We ran PBEsol ΔSCF on r2SCAN+rVV10 geometries on a surface Zr atom (bonded to 6 O, and to O of the adsorbate; 1.4 Å below the adsorbate-free surface's top heavy atom; one of 2 alike) beside reacted CF3COOH (split into C2F3O2 (on Zr) and H (on O)) on clean (-111)-oriented monoclinic ZrO2 surface (adsorbed at a surface density of 0.75 × 10¹⁴ per cm²) (remark: its lab check passed, but had no case like this; other products may be lower; less sure for a transition metal in a compound) and found that its E_B(Zr 3d5/2) − E_B(substrate Zr 3d5/2) is 0.00 eV.